Simulation summary

CH3CO adsorbed on Mo(321) by optB88-vdW//rev-vdW-DF2 (remark: the same calculation in rev-vdW-DF2 missed its lab check) → reaction energy to form it from the gases CH$_4$, H$_2$O and H$_2$ 0.53 eV
yttrium aluminum silicide (YAl$_2$Si$_2$) [P$\bar{3}$m1], cell and coordinates from the r²SCAN meta-GGA by r²SCAN + SOC → ρ₀λ product along a (constant mean free path approximation) 12.5 ×10⁻¹⁶ Ω m², ρ₀λ product along c (constant mean free path approximation) 104 ×10⁻¹⁶ Ω m², resistivity-mean free path product ρλ in the constant-λ approximation (from the orientationally averaged conductivity) 17.6 ×10⁻¹⁶ Ω m²
the gas-phase silylation TaF5 + Si2H6 → Ta(SiH3)F4 + SiH3F by PBE0-D3(BJ)//ωB97X-D3(BJ) (remark: not checked against measurements) → Δ$_r$H(298 K) 52.9 kJ mol⁻¹
S diffusion along the coincidence interface of Cu(111) with β-Si3N4(0001), near-coincidence 9:1 cell, rotated through 0°, Si$_3$N$_4$ layer under -0.3% and -0.3% in-plane strain by r2SCAN meta-GGA (remark: this method missed its lab check; an idealized interface; may depend on the cell's width) → S interstitial(cy) migration barrier along [$\bar{1}$01] 1.24 eV, S interstitial(cy) migration barrier along [1$\bar{2}$1] 1.24 eV
cyclo[CH(O)CH$_2$CH$_2$CHCHCH$_2$CH$_2$CH]* + * → cyclo[CCH$_2$CH$_2$CH(O)CHCH$_2$CH$_2$CH]* + H* over Ru(0001) by harmonic transition-state theory on RPBE//rev-vdW-DF2 → log10(k$_1$/s⁻¹), forward step, T = 200 °C 11.9, log10(k$_1$/s⁻¹), forward step, T = 300 °C 12.1, log10(k$_1$/s⁻¹), forward step, T = 400 °C 12.3, log10(k$_{rev}$/s⁻¹) at 300 °C, per site at unit coverages 7.9
bare Si(100), with buckled dimers (p(2×2)), surface Si atom (bonded to 3 Si, and to C of the adsorbate; 0.4 Å below the adsorbate-free surface's top heavy atom) beside intact adsorbed CO2, coverage 0.85 per nm² by r²SCAN on r²SCAN+rVV10 geometries → ground-state QTAIM charge of Si 0.55 e, q$_{Bader}$(Si) with the core hole (hole charge included) -0.87 e
gas-phase dissociative ionization e⁻ + SiF3(NHMe) → SiF2(NHMe) + F⁺ + 2 e⁻ by PBE0-D3(BJ)//ωB97X-D3(BJ) (remark: not checked against measurements) → thermochemical onset at 0 K 24.17 eV
clean copper (111) surface, reaction HfCl4 → HfCl3* + Cl* at a full inhibitor layer of CF3COOH (bound by CF3COOH → C2O2F3* + ½ H2; 6.1 per nm²), 10 Pa gas pressure, 1.48 nm² cell by transition-state theory on r²SCAN+rVV10 (remark: not checked against measurements; the inhibitors move aside, over an unknown barrier; the top may be a constrained point on the way into the layer; with estimated vibrations) → log10 of the first-order pre-exponential factor for reaction of the adsorbed species in s⁻¹ at 250 °C 12.7, log10(k/s⁻¹) from the adsorbed state at 250 °C -3.4
adsorbate-free Ir(111), surface Ir atom (bonded to 9 Ir, and to Mo of the adsorbate; 0.1 Å above the adsorbate-free surface's top heavy atom; one of 2 alike) beside the adsorbed product of the step MoO2Cl* → MoO2* + Cl* (earlier: MoO2Cl2 dissociates at its bond to Cl), surface coverage 0.98 nm⁻² by RPBE ΔSCF on r²SCAN+rVV10 geometries (remark: its lab check passed, but had no case like this; the product may have lower forms) → Ir 4f7/2 core-level binding energy relative to E$_F$ (calibrated against one experimental peak) 60.52 eV, Ir 4f7/2 binding energy shift relative to the substrate peak -0.29 eV
oxidation of Ge(OH)$_3$–SiH$_3$ (SiGe model cluster) at the Ge–Si bond by CH3COOOH(aq), stepwise oxidation mechanism, 3 additional explicit waters, etchant concentration 1 mol/L by LC-ωPBE-D3(BJ)/SMD//B3LYP-D4 (remark: this method missed its lab check) → Gibbs energy of the fourth transition state relative to the separated reactants (Ge-O forms, O-O breaks and H transfer, 25 °C) 77.4 kJ/mol, Gibbs free energy change from the separated reactants to the product complex at 25 °C -431.1 kJ mol⁻¹
nickel monosilicide (NiSi) [Pnma], pair of Pt atoms, each substituting for Ni,, MnP-type, supercell with 96 lattice sites, 3.88 Å apart after relaxation, sites 3.85 Å apart in the perfect lattice, 2 host neighbours in common by r2SCAN meta-GGA → change in total relaxation volume on association of the two defects 0.4 Å3, maximum displacement d$_{max}$ of the host atoms 0.13 Å, Bader charge on Pt -1.64 e, closest Pt-Si contact 2.36 Å, off-centre shift of platinum relative to its lattice site 0.03 Å
4H-silicon carbide, Si-site Pd (PdSi), at the h site of Si, total magnetic moment 1 μ_B for q = +1 and 2 μ_B for q = 0 by HISS + one-dimensional multiphonon theory with HSE06 coupling (remark: from an extrapolated curve; other routes probably dominate; such values missed their lab check badly, and real capture can be far faster) → direct multiphonon-emission cross section for valence-band hole capture at 300 K, q = 0 3.9e-18 cm²
Mo$_3$Al intermetallic [Pm$\bar{3}$n], N in an interstitial position (N$_{\mathrm{i}}$) by RPBE + defect scattering theory (remark: not checked against measurements) → dρ_0/dc (c → 0) 37.4 μΩ cm per at.%
TiN (100), bare, 1-hexene adsorbed, surface cell area 1.16 nm² by rev-vdW-DF2//r²SCAN+rVV10 (remark: not checked against measurements; crowded by its periodic images) → adsorption energy of the intact molecule, negative when bound -0.69 eV
Al$_2$O$_3$ (amorphous, 7.2 surface OH per nm²), C atom (bonded to 2 H, C and Si) of intact adsorbed Si(nPr)Cl3, surface coverage 0.90 nm⁻² by r²SCAN on r²SCAN+rVV10 geometries (remark: one small patch, and a learned potential made the glass; the surface is metastable, as it has a lower form; at best metastable, as a reacted form is lower; a bond of the surface opens) → ground-state QTAIM charge of C -0.70 e, q$_{Bader}$(C) with the core hole (hole charge included) -1.39 e, adsorbate's uptake of Bader electrons in response to core ionisation (overstates the charge transfer) 0.09
amorphous InGaZnO$_4$ cooled from the melt at 270 K/ps, O atom (bonded to 2 In and 1 Ga; to 3 In and 1 Ga without the defect; 3.22 Å from the defect) at an O vacancy holding two H (charge +2; as one H on metal and a hydroxyl; the missing O was bonded to 2 In and 1 Ga; nearest metals Ga at 1.8 Å, In at 2.4 Å, Zn at 2.9 Å, In at 3.0 Å and In at 3.7 Å) by LAK on r²SCAN geometries (remark: such values missed their lab check; a learned potential made the glass) → ¹⁷O quadrupole coupling C_Q (eQV_zz/h) 3.83 MHz
gas-phase reaction Sr(tfac)2 → Sr(tfac) + tfac, tfac: trifluoroacetylacetonato by a collision-limit estimate on PBE0-D3(BJ) (remark: not checked against measurements) → upper-bound log10 k(p→∞) at 200 °C, with k in s⁻¹ -34.9, upper-bound log10 k(p→∞) at 300 °C, with k in s⁻¹ -25.2, upper-bound log10 k(p→∞) at 400 °C, with k in s⁻¹ -18.4
palladium monosilicide (PdSi) [Pnma], slip on (010) with slip vector [100], interplanar spacing at the slip plane 1.72 Å, lattice parameters b < a < c by LDA on r²SCAN geometries (remark: not checked against measurements) → unstable stacking fault energy γ$_{usf}$ with relaxation only normal to the slip plane 1471 mJ/m²
cubic yttria, Mg in an interstitial position (Mg$_{\mathrm{i}}$), at the global minimum of its migration energy profile by HSE06 hybrid DFT (remark: a rival form or path lies close; not checked against measurements) → lowest of the three principal elastic dipole components, charge +2, Fermi level pinned to the VBM (positive = lattice dilation) 8.4 eV, intermediate principal value of the elastic dipole tensor (positive = expansive) for charge state +2, Fermi level at the VBM 9.3 eV, elastic dipole tensor, max. principal value (q = +2, E$_F$ at VBM, > 0 for expansion) 11.7 eV
gas-phase dissociative electron attachment e⁻ + AsCl2(SMe) → AsCl2⁻ + SMe by PBE0-D3(BJ)//ωB97X-D3(BJ) (remark: not checked against measurements; a ground state's spin is unsure) → thermochemical onset at 0 K 0.82 eV
W(110) with 0.9×10¹⁴ Cl/cm² on its terrace, etch step *WOCl2 + *Cl → WOCl3(g) (the W is an adatom, and takes Cl from the terrace), 1.13 nm² supercell by RPBE//r²SCAN+rVV10 (remark: not checked against measurements; a higher saddle may lie on the way) → kinetic barrier 1.19 eV, activation energy of the reverse reaction, measured from the adsorbed products 0.09 eV
the aqueous equilibrium [MnF(H2O)5]²⁺ ⇌ [MnF(OH)(H2O)4]⁺ + H⁺ by PBE0-D3(BJ)/SMD//B3LYP-D4 with no outer waters and a literature proton hydration energy (remark: the same calculation in ωB97M-V/SMD missed its lab check; the method's mean absolute error on like measurements is 4.1 log units) → acid dissociation exponent at 25 °C -4.7
gaseous AsMe2(tBu) by PBE0-D3(BJ) → minimum As-C distance from the central atom to a ligand 1.963 Å, upper end of the range of central As to ligand C distances 2.005 Å, intrinsic atomic orbital charge on the central As 0.51 e, net Bader charge on the As center 0.86 e
amorphous mixed oxide of indium, gallium and zinc in the atomic proportions 3:1:1, O atom (bonded to 2 In and 1 Ga; 2.91 Å from the defect) at an O vacancy holding two H (charge 0; as two H on metals; the missing O was bonded to 2 In and 2 Zn; nearest metals Zn at 1.9 Å, In at 2.2 Å, Zn at 2.5 Å, In at 2.5 Å and Zn at 3.0 Å) by LAK on r²SCAN geometries (remark: such values missed their lab check; a learned potential made the glass) → ¹⁷O quadrupole coupling C_Q (eQV_zz/h) 2.43 MHz